{"compound": "GeSi4C5", "space_group": "C2", "method": "mBEEF", "calculated largest gap near E_F [eV]": 1.117, "calculated energy separation between the highest filled and lowest empty states [eV]": 1.117}
{"compound": "MgCrO4", "space_group": "C2/m", "system": "neutral Mg vacancy (site 2 of 2), 24-atom cell", "method": "LDA+U", "remark": "doubtful", "calculated largest gap near E_F [eV]": 2.197}
{"compound": "HfSn3O8", "space_group": "Cm", "system": "neutral Sn vacancy (site 3 of 3), 36-atom cell", "method": "r²SCAN+D3(BJ)-ATM", "remark": "doubtful", "calculated largest gap near E_F [eV]": 1.851}
{"compound": "delafossite YCuO2", "space_group": "R-3m", "system": "substitutional Si impurity at the O site (Si_O), 3.12% Si-doped", "method": "DD-r²SCANH", "calculated largest gap near E_F [eV]": 2.662, "calculated energy separation between the highest filled and lowest empty states [eV]": 2.662, "total magnetic moment per cell [μB]": 2, "largest local spin magnetic moment μ_spin [μB]": 0.375, "experiment": "undoped YCuO2 (phase not stated): optical gap 3.5 eV"}
{"compound": "tetragonal YIn6GaN8", "space_group": "P-42m", "system": "neutral N-site vacancy (V_N) (next to 3 In and 1 Y), 32 atoms/cell", "method": "DFT-r2SCAN", "remark": "doubtful: the moment doesn't fit the electron count, so bands are partly filled on this k-mesh", "calculated largest gap near E_F [eV]": 0.981, "calculated energy separation between the highest filled and lowest empty states [eV]": 0.000}
{"compound": "monoclinic ordered Cd0.375Hg0.5Zn0.125S", "space_group": "Pm", "system": "neutral S-site vacancy (V_S) (site 3 of 8), 32 atoms/cell", "method": "B3LYP", "calculated largest gap near E_F [eV]": 1.994, "calculated energy separation between the highest filled and lowest empty states [eV]": 1.994}
{"compound": "MgZn2S2Te", "space_group": "Imm2", "system": "Ca substituting for Mg, 1 in 5", "method": "mTASK", "calculated largest gap near E_F [eV]": 2.812, "calculated energy separation between the highest filled and lowest empty states [eV]": 2.812}
{"compound": "BeAg2SnS4", "space_group": "I-42m", "system": "Si substituting for Sn, 1 in 4", "method": "DFT (LDA)", "calculated largest gap near E_F [eV]": 0.443, "calculated energy separation between the highest filled and lowest empty states [eV]": 0.443}
{"compound": "high-pressure clinoenstatite (magnesium metasilicate)", "space_group": "C2/c", "system": "substitutional Sb impurity at the Si site (Sb_Si), substituted fraction x = 1/12", "method": "DFT-PBEsol", "calculated largest gap near E_F [eV]": 2.418, "calculated energy separation between the highest filled and lowest empty states [eV]": 0.441, "experiment": "undoped MgSiO3 (enstatite, Pbca): band gap 8.8 eV (300 K, normal-incidence specular reflectance)"}
{"compound": "orthorhombic Rb2PdSe2", "space_group": "Immm", "method": "rev-vdW-DF2", "calculated largest gap near E_F [eV]": 0.795, "calculated energy separation between the highest filled and lowest empty states [eV]": 0.795}
{"compound": "magnesium aluminate spinel", "space_group": "Fd-3m", "system": "substitutional Mn impurity at the Al site (Mn_Al), substituted fraction x = 1/16", "method": "DFT-HSE06", "remark": "doubtful", "calculated largest gap near E_F [eV]": 2.917}
{"compound": "hexagonal MgGd3AlS7", "space_group": "P63", "system": "neutral interstitial Al (Al_i), 24 atoms/cell", "method": "HISS", "calculated largest gap near E_F [eV]": 2.208, "calculated energy separation between the highest filled and lowest empty states [eV]": 0.327, "total magnetic moment per cell [μB]": 43, "largest local spin magnetic moment μ_spin [μB]": 7.248}